First-principles data

formula & symmetry & functional & heat of formation [eV/atom] \\
\hline
LaBiAl$_2$O$_6$ & P4/mmm & LAK & -3.0 \\
BaSn$_3$O$_6$ & R3m & MACE-MPA-0 (machine-learned potential) & -1.6 \\